Computed values

Ca11Bi2O11 (Pmna) by r²SCAN -> smallest principal plasma frequency ħω_p 0.00 eV, principal plasma energy ratio ħω_p,mid/ħω_p,max 0.61, integrated solar absorptance A_sol of an optically flat surface 61 %, visible light transmission (VLT) at 10 nm film thickness 73 %, LSPR quality factor −ε′/ε″ (λ = 633 nm) 0.00, reflectance (633 nm) 46 %
tetragonal AgBaO₂ (P4/mmm) by r²SCAN -> volume 16.7 Å³ per atom
ZnSc8Hf3Zr4N16 (R-3m) by r²SCAN -> formation energy per atom -1.99 eV/atom
Pt6Si5 (P21/m), (20-1) surface by r²SCAN -> surface energy σ 1.67 J m⁻²
orthorhombic HgP₂ (Pna2₁), temperature: 600, bands: hse06, carriers: holes, doping: 19 by strained cells' stresses (r2SCAN) -> longitudinal modulus used as AMSET input 107 GPa
PtV2Se6 (C2/m), (40-1) surface by r2SCAN+rVV10 -> E_vac − E_F 5.37 eV
trigonal MoTe₃O₉ (P31c) by r2SCAN+rVV10 -> volume 14.2 Å³ per atom
NiAg5Al2 (P4/mmm), (104) surface, no spin by r²SCAN -> surface energy σ 1.07 J m⁻²
rhombohedral MoLa₃O₆ (R3̄) by r2SCAN+U -> modulus of elasticity in shear 39 GPa, elastic modulus 105 GPa
rhombohedral RhCoSe₃ (R3̄) by HSE -> calculated energy gap 0.11 eV
tetragonal Mn₃Cu₃O₈ (P4₃2₁2) by r2SCAN+U -> volume 10.2 Å³ per atom
3C-SiC (F-43m) by r²SCAN -> phononic thermal conductivity κ_ph parallel to the crystallographic a axis at 300 K from the BTE at the r2SCAN level 491.53 W/m-K, b-axis lattice thermal conductivity at 300 K from the Boltzmann transport equation with r2SCAN 491.53 W/m-K, phonon thermal conductivity along the c axis at 300 K from r2SCAN Boltzmann transport calculations 491.53 W/m-K, MFP below which phonons contribute 50% of κ_lat at 300 K (r²SCAN, BTE) 514.3 nm, κ_L (avg., isotopically pure, 300 K, r2SCAN-BTE) 571.80 W/m-K, four-phonon scattering rate of heat-carrying phonons normalized to their total rate at 300 K (Boltzmann equation, r2SCAN functional) 1.3 % [measured: thermal conductivity = 490 W/(m K) (β (3C), single crystal, 300 K)]
Te3Se3 (R3), (02-21) surface by r2SCAN+rVV10 -> surface energy σ 0.30 J m⁻²
Mg3W3Si4O10S6F2 (Cm) by Slack's formula on r2SCAN+rVV10's elastic constants -> lattice thermal conductivity estimated with the Slack equation at 300 K 1.6 W/m-K
tetragonal AgCu₃Mg₄Sb₄ (112) surface (I4̄c2) by r2SCAN+rVV10 (remark: may be polar) -> surface energy σ 0.85 J m⁻²
rhombohedral MgAs₂Te₂Se₂ (R3̄m) by HSE -> calculated minimum direct band gap 1.19 eV
tetragonal SnCo₂Zr₂Te (I4̄2d), temperature: 300 by r2SCAN+rVV10 -> phonon thermal conductivity along the c axis at 300 K from r2SCAN Boltzmann transport calculations 17.49 W/m-K
cubic InTa₆Sb (Pm3̄) by r²SCAN -> calculated density 14.85 g/cm3, formation energy with respect to competing phases 66 meV per atom, atomization energy per atom 6.64 eV/atom, electronic density of states at the Fermi level N(E_F) 1.24 per eV per atom
monoclinic Cd₂Ge₂As₃P (C2) by r2SCAN+rVV10 -> net magnetic moment μ 0.00 μB/atom
orthorhombic AuPd₂Ba₂ (Cmce) by r²SCAN -> net magnetic moment μ 0.00 μB/atom
FeCoBe (I4mm) by r²SCAN -> net magnetic moment μ 1.45 μB/atom
tetragonal ordered Hf₀.₅Zr₀.₅Os (P4/mmm) by r²SCAN -> modulus of elasticity in shear 120 GPa, elastic modulus 307 GPa
monoclinic ruthenium tetraphosphide (P2₁/c), temperature: 600, bands: hse06, carriers: holes, doping: 19 by strained cells' stresses (r2SCAN) -> longitudinal modulus used as AMSET input 308 GPa
monoclinic diarsenic pentoxide (C2/c) by a learned potential, harmonic, on a structure that the potential relaxed and DFT didn't -> lowest Γ-point optical phonon frequency from a machine-learned potential (negative if imaginary) 104 1/cm, highest Γ-point phonon frequency without LO-TO splitting (machine-learning potential) 992 1/cm, lowest cell-doubling zone-boundary phonon frequency (MLIP, imaginary modes shown as negative) 78 1/cm, largest imaginary phonon frequency from a machine-learning potential (given as negative, 0 if none) 0 1/cm, phonon ω_max (MLIP) 1041 1/cm, average phonon frequency from a machine-learning interatomic potential 469 1/cm